DFT results

| Formula | Space group | System | Functional | Remark | Principal component of A(¹⁷⁷Hf) with the smallest absolute value [MHz] | Hafnium-177 hyperfine interaction tensor eigenvalue with the middle absolute value [MHz] | Hafnium-177 hyperfine interaction tensor eigenvalue farthest from zero [MHz] |
|---|---|---|---|---|---|---|---|
| monoclinic hafnium oxide | P2₁/c | lutetium–copper complex (Lu_Hf–Cuᵢ), charge -1, spin 1/2, about C1 symmetry, nucleus: Hf with 7 O at 2.03 to 2.28 Å, 4.31 Å from the atom with the most spin | HSE06 | hardly checked against measurements for such a metal; this charge is never the stable one; the orbital term is left out, and may be large; the isotropic part lacks core polarization | 39.6 | 40.4 | 43.5 |